Calculated properties

compound & symmetry & system & theory & density of states within about 0.2 eV of the Fermi level [states/eV per atom] & mean Fermi velocity [10⁵ m/s] & energy relative to the unstrained cell [meV/atom] & uniaxial stress, positive in tension [GPa] \\
\hline
NiAs-type ScTe & P6$_{3}$/mmc & -1.2% [0001] uniaxial strain & PBE & 0.796 & 3.319 & 0.434 & -0.503 \\